{"compound": "KLaO2", "space_group": "R-3m", "method": "PET-OMat-S+D3(BJ) (machine-learned potential)", "lowest optical phonon frequency at Γ (imaginary shown as negative) [cm-1]": 90.91}
{"compound": "GeSi₃", "space_group": "R3m", "method": "GW (G0W0@PBEsol)", "calculated band-gap energy [eV]": 1.01}
{"compound": "Ga₃AlP₂As₂", "space_group": "Pm", "system": "(001) biaxial strain, ε = -0.8%", "method": "HSE06@PBE", "calculated band-gap energy [eV]": 1.86}
{"compound": "Sb₂Te₃", "space_group": "R-3m", "system": "(0001) biaxial strain, ε = -1%", "method": "PBE+D3(BJ)", "lowest optical phonon frequency at Γ (imaginary shown as negative) [cm-1]": 52.04}
{"compound": "TaNbCN", "space_group": "Pm", "system": "(001) biaxial strain, ε = +2%", "method": "PBEsol", "electronic density of states near the Fermi level (within about 0.2 eV) [states/eV per atom]": 0.556, "total energy per atom referenced to zero strain [meV atom⁻¹]": 19.30, "average in-plane stress (tensile positive) [GPa]": 13.73}
{"compound": "MnCuSSe", "system": "two-dimensional structure", "method": "WC", "remark": "not the ground state", "electronic density of states near the Fermi level (within about 0.2 eV) [states/eV per atom]": 0.556, "spin polarization P close to the Fermi level [%]": 97.79, "largest on-site spin moment [μ_B]": 3.373}
{"compound": "Li₂AgAuPd₂O₄", "space_group": "Pmm2", "system": "(100) biaxial strain, ε = -1%", "method": "PET-OMat-S (machine-learned potential)", "total energy per atom referenced to zero strain [meV atom⁻¹]": 1.163, "average in-plane stress (tensile positive) [GPa]": -1.432}
{"compound": "HgZn3S2Te2", "space_group": "P3m1", "method": "PET-MAD-S 1.6 (machine-learned potential)", "VRH shear modulus G [GPa]": 23.19, "isotropic Young's modulus in the Voigt–Reuss–Hill (VRH) scheme [GPa]": 60.87, "elastic stiffness constant C11 [GPa]": 84.81, "elastic stiffness constant C12 [GPa]": 40.14, "elastic stiffness constant C13 [GPa]": 32.67, "elastic stiffness constant C33 [GPa]": 107.8}
{"compound": "ScInN₂", "space_group": "R-3m", "method": "WC", "calculated band-gap energy [eV]": 1.84}
{"compound": "GaAlPSb", "space_group": "P3m1", "system": "+2.25% shear strain between [1-100] and [0001]", "method": "PBEsol", "total energy per atom referenced to zero strain [meV atom⁻¹]": 1.055, "shearing stress (τ) [GPa]": 0.611}
{"compound": "GaAlN₂", "space_group": "P3m1", "method": "PBE", "relative energy vs. the Pmn21 polymorph [meV atom⁻¹]": 2.56}
{"compound": "Na₄RhO₄", "space_group": "I4/m", "method": "PBE", "remark": "doubtful", "electron effective mass [m_e]": 2.06}
{"compound": "8H-SiC", "space_group": "P63mc", "system": "+1.5% biaxial strain in the (0001) plane, other dimensions held", "method": "PBE+D3(BJ)", "mh* (harmonic average over directions) [m_e]": 0.504, "measured": "unstrained SiC (alpha, wurtzite, P63mc): hole mass 1 m_e (300 K)"}
{"compound": "Fe2SSe", "space_group": "P4mm", "method": "r2SCAN+rVV10", "remark": "doubtful", "V/N [Å^3/atom]": 17.0}
{"compound": "HfNbSi2", "space_group": "Pmmn", "method": "PBE", "mass density [g/cc]": 8.068, "mean nearest-neighbor separation [Å]": 2.637, "a-axis lattice constant [Å]": 3.687, "length of lattice vector b [Å]": 7.547, "c-axis lattice parameter [Å]": 4.845, "average of the 10 shortest interatomic distances from the Nb site [Å]": 2.819}
{"compound": "TbFeGe", "space_group": "P-6m2", "method": "PBE", "formation energy [eV per atom]": -0.42}
{"compound": "MnNiF₄", "space_group": "Cmmm", "method": "PBEsol", "lowest optical phonon frequency at Γ (imaginary shown as negative) [cm-1]": 55.45}
{"compound": "FeNiB2", "space_group": "P21/m", "method": "PBEsol", "V/N [Å^3/atom]": 7.7}
{"compound": "SrAs2O6", "space_group": "P-31m", "system": "at 8 GPa", "method": "LDA", "remark": "without LO-TO splitting", "ω_max(Γ) [cm-1]": 782}
{"compound": "InSrH3", "space_group": "Pm-3m", "system": "on the lattice of LiSrH3", "method": "rVV10", "electronic density of states near the Fermi level (within about 0.2 eV) [states/eV per atom]": 0.447}
{"compound": "PbSnSSe", "space_group": "Pmm2", "method": "PET-OMat-S (machine-learned potential)", "V/N [Å^3/atom]": 27.7}
{"compound": "Sc₃In₂N₅", "space_group": "C2/m", "system": "+1% [001] uniaxial strain, lateral dimensions fixed", "method": "MACE-MPA-0 (machine-learned potential)", "total energy per atom referenced to zero strain [meV atom⁻¹]": 1.176, "uniaxial stress σ (positive in tension) [GPa]": 3.102}
{"compound": "PbLa2HfO6", "space_group": "P21/c", "method": "LDA", "remark": "doubtful", "mh* (harmonic average over directions) [m_e]": 0.919}
{"compound": "Sn3Si3C4Ge2", "space_group": "P3m1", "method": "LDA", "electronic density of states near the Fermi level (within about 0.4 eV) [states/eV per atom]": 0.139}